First-principles data

DFT (r2SCAN) predicts that Mg2ZnO3 [Immm] has an elastic shear modulus of 110 GPa and a modulus of elasticity of 274 GPa. DFT (r2SCAN) gives monoclinic C5Ni2Th4 [P2/m] an elastic shear modulus of 56 GPa and a modulus of elasticity of 150 GPa. DFT (r2SCAN) gives monoclinic Ge2La3Si2 [C2/m] an elastic shear modulus of 43.8 GPa and a modulus of elasticity of 109 GPa. DFT (r2SCAN) predicts that tetragonal B2CaCo2 [I4/mmm] has an elastic shear modulus of 85 GPa and a modulus of elasticity of 204 GPa. DFT (r2SCAN) gives dolomite-type barium titanium borate an elastic shear modulus of 47 GPa and a modulus of elasticity of 124 GPa. DFT (r2SCAN) predicts that tetragonal SbTi8 [I4/mmm] has an elastic shear modulus of 46 GPa and a modulus of elasticity of 122 GPa. DFT (r2SCAN) gives Au3InBi2 [Cmcm] an elastic shear modulus of 18 GPa and a modulus of elasticity of 51.2 GPa. DFT (r2SCAN) gives tetragonal SnTc2Ti3 [P4/mmm] an elastic shear modulus of 78 GPa and a modulus of elasticity of 203 GPa. DFT (r2SCAN) gives rhombohedral La5SSb4 [R-3m] an elastic shear modulus of 34 GPa and a modulus of elasticity of 86 GPa. DFT (r2SCAN) gives orthorhombic CuPtY [Pnma] an elastic shear modulus of 27 GPa and a modulus of elasticity of 76 GPa. r2SCAN+rVV10 predicts that anti-Ruddlesden–Popper Ba4As2O [I4/mmm] has an elastic shear modulus of 25 GPa and a modulus of elasticity of 62 GPa. DFT (r2SCAN) predicts that pyrite-type silicon diphosphide [Pa-3] has an elastic shear modulus of 89 GPa and a modulus of elasticity of 214 GPa. DFT (r2SCAN) predicts that orthorhombic Ba4Fe4O11 [Amm2] has an elastic shear modulus of 55 GPa and a modulus of elasticity of 143 GPa. r2SCAN+rVV10 predicts that tetragonal CuHgTe2 [I-42d] has an elastic shear modulus of 11 GPa and a modulus of elasticity of 30 GPa. r2SCAN+U gives MnPdO4 [P2/m] an elastic shear modulus of 116 GPa and a modulus of elasticity of 296 GPa. r2SCAN+rVV10 gives orthorhombic HfSbTe [Immm] an elastic shear modulus of 57 GPa and a modulus of elasticity of 139 GPa. DFT (r2SCAN) predicts that tetragonal Co3Fe2 [I4/mmm] has an elastic shear modulus of 122 GPa and a modulus of elasticity of 304 GPa. DFT (r2SCAN) predicts that orthorhombic ordered ThAs0.2P0.8 [Immm] has an elastic shear modulus of 56 GPa and a modulus of elasticity of 144 GPa. DFT (r2SCAN) gives orthorhombic GeS4Zn2 [Pmn2_1] an elastic shear modulus of 27 GPa and a modulus of elasticity of 67 GPa. DFT (r2SCAN) predicts that Co4ZnSi3 [R3] has an elastic shear modulus of 122 GPa and a modulus of elasticity of 307 GPa. DFT (r2SCAN) gives rhombohedral CdGaPS [R3m] an elastic shear modulus of 34 GPa and a modulus of elasticity of 89 GPa. DFT (r2SCAN) gives tetragonal BGeLiO4 [I-4] an elastic shear modulus of 63 GPa and a modulus of elasticity of 156 GPa. DFT (r2SCAN) predicts that tetragonal As4CdGeIn2 [I-42m] has an elastic shear modulus of 30 GPa and a modulus of elasticity of 76.5 GPa. r2SCAN+rVV10 predicts that orthorhombic CdGa4Sb4Se [Pmn2_1] has an elastic shear modulus of 29 GPa and a modulus of elasticity of 74 GPa.